First-principles data

| Formula | Space group | System | Functional | Remark | Result | expt. |
|---|---|---|---|---|---|---|
| orthorhombic SrZrSe3 (strontium zirconium selenide) | No. 62 | (001) surface | r2SCAN | - | specific surface energy 0.4 J/m^2 | - |
| monoclinic IrSiP3(011) slab | No. 7 | - | r2SCAN | may be polar | specific surface energy 1.5 J/m^2 | - |
| GaAsO4 | Pnma | - | r²SCAN+rVV10 | - | conduction-band effective mass 0.36 m_0 | - |
| CsAgZrS3 | P21/m | (010) surface | r2SCAN | - | specific surface energy 0.3 J/m^2 | - |
| tetragonal LiAgCdSiS4 | No. 82 | - | HSE06 | - | calculated band gap 3.2 eV | - |
| hexagonal PrHSe | No. 194 | - | r2SCAN | - | cell volume per atom 19 Å³ per atom | - |
| epsilon-Zn(OH)2 | - | - | r²SCAN+rVV10 | - | heat of formation -1.3 eV/atom | formation enthalpy = -153.5 kcal/mol (I, 298 K, stable form) |
| monoclinic Sc2Zr7N10 (scandium zirconium nitride) | No. 12 | (151) surface | r2SCAN | - | workfunction 2.3 eV | - |